Calculated properties

| Crystal | Symmetry | System | Functional | Nuclear quadrupole coupling constant of ¹¹B [MHz] | Atomic spin population (Voronoi partitioning) [electrons] |
|---|---|---|---|---|---|
| h-BN | P63/mmc | O on N's site next to interstitial H, at the measured lattice, charge +1, spin 1/2, about Cs symmetry, nucleus: B with 3 N at 1.44 to 1.46 Å, 2.98 Å from the atom with the most spin, mean of 2 alike | r²SCAN on HSE06 geometries | 3.66 | 0.003 |